{"compound": "Al self-diffusion along the coincidence interface of Al(111) with N-terminated TiN(111)", "system": "matched at 13:12 surface cells, rotated by 16.1°, TiN strained by -1.7% and -1.7%", "method": "RPBE", "remark": "the same calculation in r2SCAN missed its lab check; an idealized interface; the clean interface may be only metastable", "Al vacancy migration energy along [-101] [eV]": 0.54, "Al vacancy migration energy along [1-21] [eV]": 0.54, "activation energy for Al self-interstitial migration along [-101] [eV]": 0.08, "activation energy for Al self-interstitial migration along [1-21] [eV]": 0.08}